DFT results

We ran hybrid DFT (HSE06) on La$_{3}$RhO$_{6}$ [#148] and found that its computed energy gap is 3.28 eV.